| formula | system | theory | remark | log10(r_net / s⁻¹) per site at 150 °C, competing reactions neglected | log10(r_net / s⁻¹) per site at 250 °C, competing reactions neglected | log10(r_net / s⁻¹) per site at 350 °C, competing reactions neglected |
|---|---|---|---|---|---|---|
| hydroxylated monoclinic HfO2(-111), with 2.3 terminal OH and 2.3 bridging OH per nm² | reaction [C6H6N]* + Ru(EtCp)2 → EtCp* + [C6H6N]Ru(EtCp) (Ru(EtCp)2 = bis(ethylcyclopentadienyl)ruthenium) at a full inhibitor layer of aniline (bound by aniline + OH* → C6H6N* + H2O; 4.6 per nm²), less one molecule per cell,, 1.31 nm² cell, gas at 10 Pa | transition-state theory on HSE06-D3(BJ)//r2SCAN+rVV10 | not checked against measurements; from a constrained structure, not a true saddle; the final products' energy is unknown; with estimated vibrations | -68.9 | -56.0 | -47.2 |
| amorphous SiO2 with 4.1×10¹⁴ OH/cm² | reaction O-H* + Co(iPr-amd)2 → O-Co(iPr-amd)* + HiPr-amd (Co(iPr-amd)2 = bis(N,N'-diisopropylacetamidinato)cobalt) at a full inhibitor layer of (dimethylamino)trimethylsilane (bound by SiMe3(NMe2) + H* → SiC3H9* + C2H7N; 2.8 per nm²), less one molecule per cell,, 1.45 nm² cell, gas at 10 Pa | transition-state theory on r2SCAN+rVV10 | not checked against measurements; one patch of a glass that a learned potential made; the slab has a lower form; with estimated vibrations | -0.3 | -1.2 | -1.8 |